DFT results

In experiments on SiO2 (amorphous, fused silica), the Young's modulus is 72 GPa (298 K). In experiments on SiO2 (quartz, P3121), the shear modulus is 29.47 GPa (single crystal, effective shear modulus of the quartz crystal microbalance plate, not an isotropic average). r2SCAN+rVV10 gives moganite (SiO2) (C2/c) a shear modulus μ of 33 GPa and a Young's modulus of 75 GPa. r2SCAN+rVV10 predicts that ZnAlAsSe (R3m) has a shear modulus μ of 37 GPa and a Young's modulus of 95 GPa. r2SCAN meta-GGA predicts that BiCuPtS2 (Cmc21) has a shear modulus μ of 35 GPa and a Young's modulus of 94 GPa. r2SCAN meta-GGA gives VTiO3 (#148) a shear modulus μ of 90 GPa and a Young's modulus of 236 GPa. r2SCAN+rVV10 gives K2PdF4 (potassium tetrafluoropalladate(II)) (#12) a shear modulus μ of 14 GPa and a Young's modulus of 37 GPa. DFT (PBEsol) predicts that Nb3Be2B2 (Immm) has a shear modulus μ of 177 GPa and a Young's modulus of 421 GPa. r2SCAN meta-GGA predicts that CsCl-type RhMn has a shear modulus μ of 64 GPa and a Young's modulus of 172 GPa. r2SCAN meta-GGA predicts that Cu2AgSbTe4 (#121) has a shear modulus μ of 18 GPa and a Young's modulus of 49 GPa. r2SCAN+rVV10 predicts that Y4As3Se (#139) has a shear modulus μ of 59 GPa and a Young's modulus of 144 GPa. r2SCAN meta-GGA predicts that Dy2BaTe4 (#62) has a shear modulus μ of 22 GPa and a Young's modulus of 57 GPa. r2SCAN meta-GGA predicts that Ga2Mn6N (#225) has a shear modulus μ of 68 GPa and a Young's modulus of 158 GPa. r2SCAN meta-GGA predicts that AlGaO3 (#33) has a shear modulus μ of 91 GPa and a Young's modulus of 240 GPa. r2SCAN+rVV10 gives ikunolite (Bi4S3) a shear modulus μ of 16 GPa and a Young's modulus of 43 GPa. r2SCAN meta-GGA gives LaScCu2Si2 (P-3m1) a shear modulus μ of 64 GPa and a Young's modulus of 159 GPa. r2SCAN meta-GGA predicts that Ni6MgLa12 (#204) has a shear modulus μ of 14 GPa and a Young's modulus of 37 GPa. r2SCAN meta-GGA gives NbW2Mo (Immm) a shear modulus μ of 122 GPa and a Young's modulus of 319 GPa.